First-principles data

Task: estimate the r2SCAN result for C on S's site next to a vacancy of S in 2H-WS2 in P63/mmc (2H polytype, at the measured lattice, charge 0).
Answer: 3-atom average of the W net atomic charge (Bader) at 1.9 Å from the defect center 1.41 e, 6-atom average of the S net atomic charge (Bader) at 3.3 Å from the defect center -0.71 e and 6-atom average of the S net atomic charge (Bader) at 3.7 Å from the defect center -0.68 e

Q: What does r2SCAN on r2SCAN+rVV10 geometries give for a surface W atom (bonded to 10 W, and to 2 C and Hf of the adsorbate; 0.1 Å above the adsorbate-free surface's top heavy atom) beside reacted HfCp2Me2 (split into C10H10Hf (on W) and 2 × CH3 (on W)) on bare W(110) (coverage 0.88 per nm²) (remark: other products may be lower)?
A: The ground-state partial charge on W from Bader analysis is 0.26 e and the Bader charge on core-ionised W, counting the hole's positive charge is -0.35 e.

Task: estimate the r2SCAN result for Cl on Se's site next to a vacancy of Se in 2H-WSe2 in P63/mmc (2H polytype, at the measured lattice, charge +1).
Answer: 3-atom average of the W net atomic charge (Bader) at 1.8 Å from the defect center 0.95 e and 12-atom average of the Se net atomic charge (Bader) at 3.6 Å from the defect center -0.52 e